Simulation summary

Crystal; Space group; Case; Theory; Remark; Surface energy [J/m²]
chalcopyrite cadmium tin diphosphide(213) surface; I-42d, No. 122; -; r2SCAN+rVV10; may be polar; 0.96
orthorhombic Ni1 Ti2 Zr1(100) surface; Cmcm, No. 63; treated as non-magnetic; r2SCAN; -; 2.11
hexagonal Al1 C1 O1 Sc1(10-10) surface; P6₃mc, No. 186; -; r2SCAN; may be polar; 2.95
vanadium aluminium carbide MAX phase(10-11) surface; P6₃/mmc, No. 194; -; r2SCAN; -; 2.53
orthorhombic Ba4 Cl1 S3(201) surface; Cmmm, No. 65; -; r2SCAN; -; 0.37
double perovskite Ca₂ScSbO₆(111) surface; -; -; r2SCAN; -; 1.48
orthorhombic As2 Mn1 Mo1(001) surface; Pmn2₁, No. 31; -; r2SCAN; -; 1.22
tetragonal Al3 B2 Fe5(210) surface; P4/mbm, No. 127; -; r2SCAN; -; 2.00
cotunnite-type CaH2; Pnma; (001) surface; r2SCAN; -; 0.69
rhombohedral F6 Mn1 Ni1(01-12) surface; R-3, No. 148; -; r2SCAN+U; -; 0.47
tetragonal Al2 Ge1 Mg1 N4(110) surface; I-42m, No. 121; -; r2SCAN; -; 2.22
Dy3GaS6; Cmc21; (221) surface; r2SCAN+rVV10; -; 0.76
hexagonal barium zirconium trisilicate (BaZrSi₃O₉); P-6c2, No. 188; (10-11) slab; r2SCAN; -; 1.50
trigonal Ca1 Ga1 Ge1 H1(01-12) surface; P3m1, No. 156; -; r2SCAN; may be polar; 0.87
B2 AuZn(111) surface; Pm-3m, No. 221; -; r2SCAN; -; 0.95
monoclinic C3 Ta1 V5(021) surface; C2/m, No. 12; -; r2SCAN; -; 3.06
triclinic Al3 N5 Sr3(100) surface; P-1, No. 2; -; r2SCAN; -; 1.03
Cu13Ga2; C2/m; (511) surface; r2SCAN; -; 1.41
tetragonal B2 Gd1 Ni2(114) surface; I4/mmm, No. 139; -; r2SCAN; -; 1.84
tetragonal Co2 La2 O3 Te2(107) surface; I4/mmm, No. 139; -; r2SCAN; -; 0.62
CaCrF5; C2/c; (10-2) surface; r2SCAN+U; -; 0.64
tetragonal In2 Mg1 N4 Sn1(102) surface; I-42m, No. 121; -; r2SCAN; -; 1.70
Y6Ni2Rh; Immm; (121) surface, no spin; r2SCAN; -; 1.17
LaCu3Ni4O12; Im-3; (310) surface; r2SCAN; -; 1.41
C6H14N4; C2/c; (110) surface; r2SCAN+rVV10; -; 0.15
monoclinic O7 Si2 Ti2(31-1) surface; C2/m, No. 12; -; r2SCAN; -; 1.27
orthorhombic O6 Sn1 Ti2(010) surface; Pbcn, No. 60; -; r2SCAN+U+rVV10; -; 1.54
beta1-trinickel silicide(211) surface; -; treated as non-magnetic; r2SCAN; -; 2.45
Zr4MnCu; I422; (111) surface; r2SCAN; -; 1.73
tetragonal B4 Co4 Hf1 Zr1(103) surface; P4/mmm, No. 123; treated as non-magnetic; r2SCAN; -; 2.81
La3SnSi; Cmmm; (221) surface; r2SCAN; -; 0.87
Al4SiO8; C2/m; (001) surface; r2SCAN; -; 1.23